{"formula": "C3H5CdNO2S", "sg": "P212121", "xc": "r2SCAN+rVV10 and r2SCAN", "44 component of the elastic stiffness tensor in Voigt notation [GPa]": 12.8, "55 component of the elastic stiffness tensor in Voigt notation [GPa]": 15.9, "66 component of the elastic stiffness tensor in Voigt notation [GPa]": 26.2}
{"formula": "AgInSiS4", "sg": "I-4", "xc": "r2SCAN", "16 component of the elastic stiffness tensor in Voigt notation [GPa]": -0.5}
{"formula": "C4H2N5O6Rb", "sg": "Pc", "xc": "r2SCAN+rVV10 and r2SCAN", "11 component of the elastic stiffness tensor in Voigt notation [GPa]": 27.5, "12 component of the elastic stiffness tensor in Voigt notation [GPa]": 22.5, "13 component of the elastic stiffness tensor in Voigt notation [GPa]": 14.3, "22 component of the elastic stiffness tensor in Voigt notation [GPa]": 34.8, "23 component of the elastic stiffness tensor in Voigt notation [GPa]": 18.1, "33 component of the elastic stiffness tensor in Voigt notation [GPa]": 51.3}
{"formula": "Zn4MnTe5", "sg": "Cm", "xc": "r2SCAN+rVV10 and PBEsol+U", "44 component of the elastic stiffness tensor in Voigt notation [GPa]": 25.9, "55 component of the elastic stiffness tensor in Voigt notation [GPa]": 21.8, "66 component of the elastic stiffness tensor in Voigt notation [GPa]": 16.5, "15 component of the elastic stiffness tensor in Voigt notation [GPa]": 2.5, "25 component of the elastic stiffness tensor in Voigt notation [GPa]": 5.8, "35 component of the elastic stiffness tensor in Voigt notation [GPa]": -8.2}
{"formula": "CaTeO3", "sg": "P21", "xc": "r2SCAN", "46 component of the elastic stiffness tensor in Voigt notation [GPa]": -2.1}
{"formula": "2H-MoSeS", "sg": "P63mc", "xc": "r2SCAN+rVV10 and r2SCAN", "11 component of the elastic stiffness tensor in Voigt notation [GPa]": 208, "12 component of the elastic stiffness tensor in Voigt notation [GPa]": 52.7, "13 component of the elastic stiffness tensor in Voigt notation [GPa]": 11.2, "33 component of the elastic stiffness tensor in Voigt notation [GPa]": 50.3, "44 component of the elastic stiffness tensor in Voigt notation [GPa]": 16.0}
{"formula": "Sm3CuSnS7", "sg": "P63", "xc": "r2SCAN", "11 component of the elastic stiffness tensor in Voigt notation [GPa]": 114, "12 component of the elastic stiffness tensor in Voigt notation [GPa]": 38.0, "13 component of the elastic stiffness tensor in Voigt notation [GPa]": 50.2, "33 component of the elastic stiffness tensor in Voigt notation [GPa]": 63.0, "44 component of the elastic stiffness tensor in Voigt notation [GPa]": 33.1}
{"formula": "InAlSe3", "sg": "Cmc21", "xc": "r2SCAN+rVV10 and r2SCAN", "11 component of the elastic stiffness tensor in Voigt notation [GPa]": 97.9, "12 component of the elastic stiffness tensor in Voigt notation [GPa]": 18.5, "13 component of the elastic stiffness tensor in Voigt notation [GPa]": 26.9, "22 component of the elastic stiffness tensor in Voigt notation [GPa]": 35.5, "23 component of the elastic stiffness tensor in Voigt notation [GPa]": 10.8, "33 component of the elastic stiffness tensor in Voigt notation [GPa]": 107}
{"formula": "BiMg2ScO6", "sg": "R3", "xc": "r2SCAN", "15 component of the elastic stiffness tensor in Voigt notation [GPa]": 1.6}
{"formula": "ZnMnGa4S8", "sg": "C2", "xc": "r2SCAN and HSE06", "46 component of the elastic stiffness tensor in Voigt notation [GPa]": 0.0}
{"formula": "CrW2Se2S4", "sg": "R3m", "xc": "PBEsol+U", "46 component of the elastic stiffness tensor in Voigt notation [GPa]": 0.7}
{"formula": "AgC12N2H8Cl", "sg": "C2", "xc": "r2SCAN+rVV10 and r2SCAN", "11 component of the elastic stiffness tensor in Voigt notation [GPa]": 37.0, "12 component of the elastic stiffness tensor in Voigt notation [GPa]": 10.1, "13 component of the elastic stiffness tensor in Voigt notation [GPa]": 12.3, "22 component of the elastic stiffness tensor in Voigt notation [GPa]": 34.2, "23 component of the elastic stiffness tensor in Voigt notation [GPa]": 16.2, "33 component of the elastic stiffness tensor in Voigt notation [GPa]": 22.9}
{"formula": "Ca3Ga4O9", "sg": "Cmm2", "xc": "r2SCAN", "44 component of the elastic stiffness tensor in Voigt notation [GPa]": 38.8, "55 component of the elastic stiffness tensor in Voigt notation [GPa]": 31.6, "66 component of the elastic stiffness tensor in Voigt notation [GPa]": 41.9}
{"formula": "BaNiFeF7", "sg": "Cc", "xc": "r2SCAN+U and HSE06", "11 component of the elastic stiffness tensor in Voigt notation [GPa]": 129, "12 component of the elastic stiffness tensor in Voigt notation [GPa]": 39.4, "13 component of the elastic stiffness tensor in Voigt notation [GPa]": 42.5, "22 component of the elastic stiffness tensor in Voigt notation [GPa]": 105, "23 component of the elastic stiffness tensor in Voigt notation [GPa]": 54.3, "33 component of the elastic stiffness tensor in Voigt notation [GPa]": 87.9}
{"formula": "ordered Hg0.5Zn0.5S", "sg": "Cm", "xc": "r2SCAN", "46 component of the elastic stiffness tensor in Voigt notation [GPa]": 7.5}
{"formula": "Sr6AlMo3O14", "sg": "C2", "xc": "r2SCAN+U and HSE06", "11 component of the elastic stiffness tensor in Voigt notation [GPa]": 240, "12 component of the elastic stiffness tensor in Voigt notation [GPa]": 104, "13 component of the elastic stiffness tensor in Voigt notation [GPa]": 89.0, "22 component of the elastic stiffness tensor in Voigt notation [GPa]": 255, "23 component of the elastic stiffness tensor in Voigt notation [GPa]": 102, "33 component of the elastic stiffness tensor in Voigt notation [GPa]": 242}
{"formula": "Ca2TaWN5", "sg": "Cmc21", "xc": "r2SCAN", "11 component of the elastic stiffness tensor in Voigt notation [GPa]": 273, "12 component of the elastic stiffness tensor in Voigt notation [GPa]": 16.9, "13 component of the elastic stiffness tensor in Voigt notation [GPa]": 30.6, "22 component of the elastic stiffness tensor in Voigt notation [GPa]": 57.1, "23 component of the elastic stiffness tensor in Voigt notation [GPa]": 57.2, "33 component of the elastic stiffness tensor in Voigt notation [GPa]": 128}
{"formula": "Li2In2GeS6", "sg": "Cc", "xc": "r2SCAN", "46 component of the elastic stiffness tensor in Voigt notation [GPa]": -1.7}
{"formula": "KLaSi(CN2)4", "sg": "P21212", "xc": "r2SCAN", "11 component of the elastic stiffness tensor in Voigt notation [GPa]": 51.3, "12 component of the elastic stiffness tensor in Voigt notation [GPa]": 66.0, "13 component of the elastic stiffness tensor in Voigt notation [GPa]": 17.6, "22 component of the elastic stiffness tensor in Voigt notation [GPa]": 135, "23 component of the elastic stiffness tensor in Voigt notation [GPa]": 33.6, "33 component of the elastic stiffness tensor in Voigt notation [GPa]": 77.9}
{"formula": "Ag2HgSiTeS3", "sg": "Cm", "xc": "r2SCAN+rVV10 and r2SCAN", "44 component of the elastic stiffness tensor in Voigt notation [GPa]": 21.5, "55 component of the elastic stiffness tensor in Voigt notation [GPa]": 16.1, "66 component of the elastic stiffness tensor in Voigt notation [GPa]": 9.1, "15 component of the elastic stiffness tensor in Voigt notation [GPa]": 0.4, "25 component of the elastic stiffness tensor in Voigt notation [GPa]": 1.7, "35 component of the elastic stiffness tensor in Voigt notation [GPa]": 0.9}
{"formula": "RhSF", "sg": "P3m1", "xc": "r2SCAN+rVV10 and r2SCAN", "11 component of the elastic stiffness tensor in Voigt notation [GPa]": 195, "12 component of the elastic stiffness tensor in Voigt notation [GPa]": 58.2, "13 component of the elastic stiffness tensor in Voigt notation [GPa]": 29.1, "33 component of the elastic stiffness tensor in Voigt notation [GPa]": 45.2, "44 component of the elastic stiffness tensor in Voigt notation [GPa]": 20.5, "14 component of the elastic stiffness tensor in Voigt notation [GPa]": -13.2}
{"formula": "Ag2In2TeS3", "sg": "C2", "xc": "r2SCAN+rVV10 and r2SCAN", "44 component of the elastic stiffness tensor in Voigt notation [GPa]": 17.8, "55 component of the elastic stiffness tensor in Voigt notation [GPa]": 12.3, "66 component of the elastic stiffness tensor in Voigt notation [GPa]": 20.5, "15 component of the elastic stiffness tensor in Voigt notation [GPa]": -6.9, "25 component of the elastic stiffness tensor in Voigt notation [GPa]": 0.2, "35 component of the elastic stiffness tensor in Voigt notation [GPa]": 4.7}
{"formula": "Mg3Ga2Se6", "sg": "R3", "xc": "r2SCAN+rVV10 and r2SCAN", "11 component of the elastic stiffness tensor in Voigt notation [GPa]": 55.9, "12 component of the elastic stiffness tensor in Voigt notation [GPa]": 25.4, "13 component of the elastic stiffness tensor in Voigt notation [GPa]": 24.5, "33 component of the elastic stiffness tensor in Voigt notation [GPa]": 80.2, "44 component of the elastic stiffness tensor in Voigt notation [GPa]": 16.0, "14 component of the elastic stiffness tensor in Voigt notation [GPa]": -0.1}
{"formula": "ordered Cd0.2Zn0.8Se", "sg": "R3m", "xc": "r2SCAN", "11 component of the elastic stiffness tensor in Voigt notation [GPa]": 101, "12 component of the elastic stiffness tensor in Voigt notation [GPa]": 42.8, "13 component of the elastic stiffness tensor in Voigt notation [GPa]": 38.2, "33 component of the elastic stiffness tensor in Voigt notation [GPa]": 115, "44 component of the elastic stiffness tensor in Voigt notation [GPa]": 21.5, "14 component of the elastic stiffness tensor in Voigt notation [GPa]": -9.0}